Q: What does r²SCAN+U+V give for FrMnF3 (P63/mmc) (element: Mn)?
A: The mean U by linear response in r2SCAN is 4.15 eV and the mean V to the ligands by linear response in r2SCAN is 0.83 eV.

Q: What does r²SCAN+U+V give for KCrCl3 (C2/c) (element: Cr)?
A: The mean U by linear response in r2SCAN is 4.89 eV and the mean V to the ligands by linear response in r2SCAN is -0.05 eV.